First-principles data

compound; system; method; remark; shortest O–Si distance between the molecule and the surface (O in the molecule, Si in the surface) [angstrom]; Hf height of the precursor above the pristine layer's top heavy atom [angstrom]; Bader charge of the adsorbate [e]
a-SiO2 (4.1 OH/nm²); "Hf(NO3)4 adsorbed on a full inhibitor layer of bis(dimethylamino)dimethylsilane (bound by SiMe2(NMe2)2 + H* → SiC4H12N* + C2H7N; 2.1 per nm²), less one molecule per cell,, cell footprint 1.45 nm²"; r2SCAN+rVV10; "one patch of a glass that a learned potential made; the reference layer relaxed to a lower form; the slab has a lower form"; 3.03; -0.7; -0.05